First-principles data

Crystal  Symmetry  Case  Theory  Remark  Result
monoclinic ZrO2  P21/c  Ir on Zr's site, charge 0, spin 1/2, about C1 symmetry, nucleus: O with 1 Ir at 2.12 Å and 3 Zr at 2.18 to 2.41 Å, 2.12 Å from the atom with the most spin  HSE06  -  isotropic ¹⁷O hyperfine coupling a -4.07 MHz; axial ¹⁷O hyperfine coupling b (A∥ = a + 2b) -4.15 MHz; quadrupole coupling eQVzz/h of ¹⁷O -4.29 MHz; field-gradient asymmetry η 0.30; net spin on the atom (in its Voronoi cell) 0.021 electrons; net p spin on the atom (in its PAW sphere) 0.012 electrons
vapor-phase ligand metathesis of BCl₂CH₃ with Al(CH₃)₃ giving BCl(CH₃)₂ and Al(CH₃)₂Cl  -  -  ωB97M-V//ωB97X-D3(BJ)  not checked against measurements  activation enthalpy at 298 K (from separated reactants, singlet path) -10.3 kJ/mol
α-TeO₂  -  Au replacing Te, chemical potentials referenced to the elemental phases  r²SCAN with HSE06 band edges  not checked against measurements  formation energy with Fermi level in mid gap 3.42 eV; most stable charge with Fermi level in mid gap -1 e
PbZrO₃  Pbam, no. 55  Se_O, 4f position, CN = 2 (Zr), average bond length 2.05 Å  r²SCAN  -  distance from the Se atom to its nearest neighbour, Zr (charge -4) 2.58 Å; displacement of the Se atom from the lattice site (charge -4) 0.18 Å
reaction of SiF₃–NHBH₂ (model compound for SiBN) with HF and the H₃O⁺ ion that cleaves the Si–N linkage in water  -  3 additional explicit water molecules, 1 M preassociated etchant, associative pathway  DLPNO-CCSD(T)/CBS//B3LYP-D4 plus ωB97M-V/SMD solvation  this method missed its lab check; the change with temperature is unreliable; ωB97M-V's Si-N barriers are far below those from measured etch rates  log10 of the Eyring rate per bond in s⁻¹ (80 °C, 1 mol/L of preassociated etchant) 2.6
HfSiO4  I41/amd  Gd on Hf's site  HSE06  a lower state may be missing; a further charge may be stable; not checked against measurements  highest stable charge 1 e; lowest stable charge -1 e
TaAl₃  I4/mmm, no. 139  D022 lattice held at a constant hydrostatic tension of 2 GPa and sheared along [010] on (001), other stresses relaxed, stress and strain counted from the hydrostatically loaded state  r²SCAN  not checked against measurements; approximate; only a few wavevectors were tested  true stress at the first instability (by a soft phonon) 17.1 GPa; engineering shear strain at the first instability 20.9 %
amorphous mixed oxide of indium, gallium and zinc in the atomic proportions 2:1:2  -  Zn atom (bonded to 3 O; to 4 O without the defect; 1.99 Å from the defect) at an O vacancy (charge 0; the missing O was bonded to 1 In, 1 Ga and 1 Zn; nearest metals Ga at 1.6 Å, In at 1.6 Å, Zn at 2.0 Å, In at 3.3 Å and Zn at 3.4 Å)  LAK on r²SCAN geometries  such values missed their lab check; a learned potential made the glass  quadrupole coupling C_Q of ⁶⁷Zn 26.7 MHz
amorphous-phase ZnSnO₃  -  reaction Zn-O + H2O → Zn-OH + H-O of one molecule with one Zn-O bond, attack at the Zn of one ZnO4 unit, on a typical 1.99 Å bond whose leaving O is shared by 4 Zn at 90°, 109° and 113° to it  r²SCAN on r²SCAN+rVV10 geometries  not checked against measurements; a learned potential made the glass; other bonds change too; the search is unsure in glasses with a metal; the energy may include a settling of the glass  energy of the molecule beside the bond before it reacts (relative to the free gas and the empty glass) -0.09 eV
W  Im-3m  ordered alloy with Mn on 1 of 16 W sites, neutral W15Mn cell of symmetry Pm-3m, in tension along [100], other stresses relaxed  RPBE  -  true tensile stress (at 15% tensile strain) 24.8 GPa; true tensile stress (at 16.2% tensile strain) 24.6 GPa; true tensile stress (at 17.5% tensile strain) 23.7 GPa
amorphous Ga-Zn oxide (Ga:Zn = 1:2)  -  O atom (neighbours Zn at 1.89 Å (which has 2 O), Zn at 1.92 Å (4 O), Zn at 1.95 Å (4 O); 2.8 Å from the defect) at an O vacancy (charge 0; the missing O was bonded to 4 Zn; nearest metals Zn at 1.4 Å, Zn at 1.4 Å, Zn at 1.7 Å, Zn at 3.1 Å and Zn at 3.4 Å)  r²SCAN with half a core hole  such values missed their lab check; a learned potential made the glass  shift of the onset of the O K-edge absorption (relative to the same atom without the defect) -0.61 eV; shift of the centroid of the O K-edge absorption (relative to the same atom without the defect) -0.31 eV
α-cristobalite SiO2(101) with 4.9 single silanols per nm²  -  reaction O-SnI3* + H2O → O-SnI2(OH)* + HI (co-reactant's ligand exchange; following O-H* + SnI4 → O-SnI3* + HI; the grafted Sn is bonded to one O of the surface), 1.63 nm² cell  transition-state theory on HSE06-D3(BJ)//r²SCAN+rVV10 with a ωB97M-V cluster correction  r2SCAN+rVV10 missed its lab check on barriers; the products lie above the transition state; the saddle may be that of another motion  log10 of the rate of crossing the barrier in s⁻¹ (from the gas at 1 Torr, per free site, 100 °C) -5.3; log10 of the rate of crossing the barrier in s⁻¹ (from the gas at 1 Torr, per free site, 200 °C) -4.2; log10 of the rate of crossing the barrier in s⁻¹ (from the gas at 1 Torr, per free site, 300 °C) -3.4; log10 of the rate of crossing the barrier in s⁻¹ (from the gas at 1 Torr, per free site, 400 °C) -2.8; log10 of the rate constant of crossing the barrier in s⁻¹ (from the adsorbed state, 100 °C) -3.6; log10 of the rate constant of crossing the barrier in s⁻¹ (from the adsorbed state, 200 °C) -0.4
GaF3(01-12) with one added GaF3 unit  -  reaction Ga* + 3 F* + 3 Si(CH3)3(OCH3)(g) → Ga(OCH3)3(g) + 3 SiF(CH3)3(g) at the added Ga atom (originally bonded to 6 F), 2.01 nm² cell  r²SCAN+rVV10  this method missed its lab check on which materials etch  overall reaction energy per atom removed 2.17 eV
BaF₂ bulk phase  Fm-3m  etch reaction BaF2(s) + 2 H(Me2amd)(g) → Ba(Me2amd)2(g) + 2 HF(g) (Me2amd = N,N'-dimethylacetamidinate)  HSE06-D3(BJ)//r²SCAN+rVV10  only r2SCAN+rVV10 has a lab check's verdict  overall reaction energy per atom removed 5.29 eV
ZnInGaO₄  R3m, no. 160  Pt_In, single-mode RTA at T = 300 K, ordered approximant, net defect charge +1 e, 1×10²⁶ defects/m³, e-ph scattering omitted  HSE06 (partly with r²SCAN force constants) + T-matrix and Boltzmann transport  the same calculation in r2SCAN missed its lab check on dopants that give free carriers; the defect's scattering is probably a little low; the real, disordered material conducts heat much less well  phonon mean free path (below which 50% of the heat is carried) 170 nm
the reaction CHCHCCCHCHCCH* → CHCCHCHCC* + C2H2* on Rh(100)  -  -  harmonic transition-state theory on rev-vdW-DF2  this method missed its lab check on barriers  log10 of the forward rate constant in s⁻¹ (200 °C) 2.9; log10 of the forward rate constant in s⁻¹ (300 °C) 4.8; log10 of the forward rate constant in s⁻¹ (400 °C) 6.1; log10 of the backward rate constant in s⁻¹ (300 °C, per site at unit coverages) 0.0
GaAs  -  Pt_Ga, charge 0, spin 3/2, about Td symmetry, nucleus: Ga with 4 As at 2.45 to 2.46 Å, 3.99 Å from the atom with the most spin, mean of 12 alike  r²SCAN on HSE06 geometries  the ground state is unsure; the isotropic part lacks core polarization; in a test radical the isotropic part was over 25% off the all-electron value  isotropic ⁶⁹Ga hyperfine coupling a 20.9 MHz; axial ⁶⁹Ga hyperfine coupling b (A∥ = a + 2b) 2.22 MHz
Ga₂O₃ with an amorphous structure  -  O atom (bonded to 4 Ga; 3.53 Å from the defect) at an O vacancy holding one H (charge +1; as H on metal; the missing O was bonded to 3 Ga; nearest metals Ga at 1.9 Å, Ga at 2.1 Å, Ga at 2.1 Å, Ga at 3.0 Å and Ga at 3.2 Å)  HSE06 on r²SCAN geometries  such values missed their lab check; a learned potential made the glass; the sign means little, as η is near 1  quadrupole coupling C_Q of ¹⁷O 2.32 MHz
B2H6 adsorbed on bare monoclinic HfO2(001)  -  coverage 0.95 per nm², reacted: split into BH2 (on Hf and O) and BH4 (on Hf), 2 B-H bonds opened  r²SCAN+rVV10  not checked against measurements; the surface is metastable, as it has a lower form; other products may be lower  reactive adsorption energy from the gas (negative if exothermic) -2.52 eV
rearranged amorphous Si₃N₄ with F and NH  -  one impact of a neutral 15 eV Ar atom, along the normal, straight-in line passing 1.77 Å from H (z = +0.7 Å) and 1.30 Å from N (z = 0), z from the top, slab at 0 K, depth convention positive below the host's highest atom  r²SCAN molecular dynamics  one trajectory, not a mean; a learned potential made the glass  distance from the projectile to its nearest atom (at 1.3 fs) 3.05 Å; distance from the projectile to its nearest atom (at 8.8 fs) 2.56 Å; distance from the projectile to its nearest atom (at 16.3 fs) 2.21 Å; distance from the projectile to its nearest atom (at 25.3 fs) 1.99 Å; distance from the projectile to its nearest atom (at 35.8 fs) 2.08 Å; distance from the projectile to its nearest atom (at 40.3 fs) 2.03 Å
bare wurtzite ZnO(10-10)  -  F atom (bonded to 3 Zn of the surface) of the adsorbed product of the step WF5* → WF4* + F* (earlier: WF6 dissociates at its bond to F), coverage 0.75 per nm²  PBEsol ΔSCF on r²SCAN+rVV10 geometries  not checked against measurements; the product may have lower forms  core-level F 1s binding-energy shift (relative to F bonded to W in gaseous WF6) -3.21 eV
MgO  Fm-3m  Ga on Mg's site next to Ga on Mg's site, charge 0, atom: Ga with 6 O at 2.00 to 2.09 Å, part of the defect  HSE06 ΔSCF on r²SCAN geometries  such values missed their lab check, which had only other elements  core-level Ga 2p binding-energy shift (relative to Ga on Mg's site at charge +1) -0.54 eV
pristine GaN(10-10) after adsorption of 9.1 HBr/nm²  -  reaction HBr(g) → HBr(surface, split or whole), 0.99 nm² supercell  RPBE//r²SCAN+rVV10  not checked against measurements; a rebuilt layer, which a real surface needn't reach  mean reaction energy (from zero up to this coverage) -1.65 eV; mean reaction energy (from 6.1 per nm² up to this coverage) -0.58 eV
reaction TaCp2* → Ta(Cp)* + (Cp)* on N-terminated ε-TaN(10-11)  -  -  RPBE//rev-vdW-DF2  only an estimate, as no saddle converged  activation barrier from the adsorbed reactant 1.12 eV
H₂_ads + Br_ads -> HBr_ads + H_ads on HfN(100) (mixed Hf/N-terminated)  -  -  harmonic transition-state theory on rev-vdW-DF2  this method missed its lab check on barriers; a lower path, on which other bonds change too, may exist; freeing the products takes more than this barrier; the path's real top is probably higher; probably too high; only an estimate, as no saddle converged; a reactant or product has no intact minimum  log10 of the forward rate constant in s⁻¹ (200 °C, per site at unit coverages) -7.1; log10 of the forward rate constant in s⁻¹ (300 °C, per site at unit coverages) -3.7; log10 of the forward rate constant in s⁻¹ (400 °C, per site at unit coverages) -1.3
Mo₃Al  Pm-3n, no. 223  vacancy-mediated migration of Ta, substituting for Mo, as a complex with a vacant Mo site  PBEsol on r²SCAN geometries  not checked against measurements; an upper bound; activation energies built on it missed their lab check  migration barrier (along [100]) 3.71 eV; upper bound on the migration barrier (in all three dimensions) 3.71 eV; top of the highest hop in which the guest moves (above the lowest guest-vacancy pair) 3.44 eV
rock salt TaC  Fm-3m, no. 225  diffusion of the N_C-V_C complex, path: the lowest for long-range travel  r²SCAN  not checked against measurements  migration barrier 3.68 eV
O vacancy complexed with added fluorine near the interface of an Al₂O₃ film with its Ge(001) substrate  -  0.4 Å deep in a-Al₂O₃ from interface 1 (top (001) surface of Ge)  r²SCAN  one site in one model; includes a wider rearrangement of the stack; the carrier is trapped on other atoms nearby; its rebonding leaves an atom further out short of a bond; not checked against measurements  binding energy (positive if bound) relative to a free F atom (charge -2 before and after) 4.84 eV
zinc-blende ZnSe  F-43m  vacancy of Se next to a vacancy of Zn, charge -2, atom: Se with 3 Zn at 2.38 to 2.39 Å, 2.3 Å from the defect  r²SCAN  -  Bader charge of Se (ground state) -0.76 e; change in the Bader charge of Se (from the perfect crystal) 0.04 e
the aqueous cleavage of the Si-Si bond of SiH2(NH2)-SiH3 (a cluster model of silicon-rich nitride) by HF2⁻  -  3 further explicit waters, etchant at 1 mol/L, associative path  LC-ωPBE-D3(BJ)/SMD//B3LYP-D4  this method missed its lab check  Gibbs energy of the third intermediate relative to the separated reactants (with the bond broken and a new group on the center, 25 °C) 18.6 kJ/mol; Gibbs energy of the fourth transition state relative to the separated reactants (H transfer, 25 °C) 30.3 kJ/mol; Gibbs energy of the product complex relative to the separated reactants (25 °C) -115.6 kJ/mol
the gas-phase dissociative ionization e⁻ + SeCl(NEt2) → SeCl⁺ + NEt2 + 2 e⁻  -  -  PBE0-D3(BJ)//ωB97X-D3(BJ)  not checked against measurements  thermochemical threshold energy at 0 K 11.54 eV
Co/Pt(111) (single adatom, 3% biaxial tensile strain)  -  -  r²SCAN+rVV10  not checked against measurements; the slab's magnetism may be an artefact  hopping diffusion barrier in the easiest direction 0.226 eV